| crystal | symmetry | case | theory | remark | result | measured |
|---|---|---|---|---|---|---|
| GaAs doped to 10^18.7 cm⁻³ with zinc, grown at 1000 °C in 10^−1 bar of hydrogen with the anion chemical potential a fraction 0.8 of the way from the anion-poor to the anion-rich limit, and subsequently annealed at 550 °C | - | - | Our DFT code (r2SCAN) | in holes, at the solubility limit | log10 doping limit (cm⁻³) 20.73 | - |
| Bi3ThLa2 | Immm | (130) slab | r2SCAN+rVV10 | - | surface energy 0.70 J/m² | - |
| fourfold vacancy beside Ti and Mg in Y2O3 at Δμ(O) = −4 eV | - | - | HSE | - | thermal depth of the first trapped electron 2.21 eV; defect correlation energy U 0.495 eV; E_bind 2.01 eV | - |
| GaSb doped to 10^20.1 cm⁻³ with zinc, grown at 700 °C in 10^−1 bar of hydrogen with the anion chemical potential a fraction 0.2 of the way from the anion-poor to the anion-rich limit, and subsequently annealed at 400 °C | - | - | VASP (PBEsol) | - | log10 of the hole concentration in cm⁻³ 20.12; acceptor depth 0.0105 eV; log₁₀ of the solubility C_sol in cm⁻³ 20.61; solute supersaturation Δμ -0.341 eV | - |
| InRe47 | P-62m | - | r²SCAN | - | cell volume per atom 14.8 Å^3/atom | - |
| CsCl-type nickel beryllide | - | - | GGA-PBE | - | net magnetization 0.00 μB/atom | - |
| Lu9Ba | P-6m2 | - | GGA-PBE | - | magnetisation μ0M 0.01 T; magnitude of the spin polarization at the Fermi level 3 %; lowest energy among non-FM spin configurations, referenced to FM 1 meV per magnetic atom | - |
| YLiTe2 | P-3m1 | - | r2SCAN+rVV10 | - | formation enthalpy -1.53 eV atom⁻¹ | - |
| Si(NH)–Si dimer terminated by H2N (left) and H (right) at a strain of −1% | - | - | GGA-PBE | - | strain and steric energy 1.09 eV per dimer; IE 3.21 eV | - |
| yttrium oxychloride (YOCl) | Pmmn | - | r2SCAN+D4 | - | mass per unit volume 3.54 g/cm^3 | - |
| PtRbGe2Sb | I4mm | (001) slab | r2SCAN+rVV10 | - | surface energy 0.56 J/m² | - |
| Pt/Cu/Pt(111) | - | - | RPBE with the computational hydrogen electrode | - | oxygen reduction reaction (ORR) overpotential 0.504 V; η(HER) 0.16 V | - |
| YOBr | P4/nmm | - | DD-r2SCANH with spin-orbit coupling | - | calculated electronic band gap 6.84 eV | - |
| CsLi3Pt6 | P6/m | - | r²SCAN | - | net magnetization 0.00 μB/atom | - |
| NbLaO2F4 | P63/m | - | r2SCAN+rVV10 | - | calculated electronic band gap 3.40 eV | - |
| germanium telluride (GeTe) | P63mc | - | r2SCAN+rVV10 | - | calculated electronic band gap 0.00 eV | GeTe (R3m): optical gap = 0.8 eV (crystalline, approximate absorption edge, probably Burstein-shifted above the true gap) |